Task: estimate the r2SCAN result for a Zn atom (bonded to 5 O; 2.78 Å from the defect) at interstitial H (charge +1; as a hydroxyl; nearest metals Zn at 2.4 Å, Zn at 2.5 Å, Zn at 2.5 Å, Zn at 2.6 Å and Zn at 2.8 Å) in amorphous ternary oxide containing gallium and zinc in a mole ratio of 1 to 5 (remark: not checked against measurements; a learned potential made the glass; includes a lasting rearrangement of the glass; without the cell's charged background, about 0.2 eV higher per unit of positive charge; with the core hole its sign may differ).
Answer: initial-state ΔBE(Zn 1s) vs. the Zn mean in the defect-free film -0.07 eV and initial-state ΔBE(Zn 1s) vs. the same atom without the defect 0.12 eV

Q: What does r2SCAN give for a Zn atom (bonded to 4 O; 3.55 Å from the defect) at an O vacancy holding one H (charge -1; as H on metal; the missing O was bonded to 2 In and 2 Zn; nearest metals In at 1.9 Å, Zn at 2.1 Å, Zn at 2.1 Å, In at 2.2 Å and Zn at 3.5 Å) in amorphous In-Zn oxide (In:Zn = 1:2) (remark: not checked against measurements; a learned potential made the glass; it may ionize in a larger cell; metals trap two of the electrons, and in HSE06 such forms are almost never as stable as charge +1; without the cell's charged background, about 0.2 eV higher per unit of positive charge; with the core hole its sign may differ)?
A: The initial-state ΔBE(Zn 1s) vs. the Zn mean in the defect-free film is -0.23 eV and the initial-state ΔBE(Zn 1s) vs. the same atom without the defect is 0.02 eV.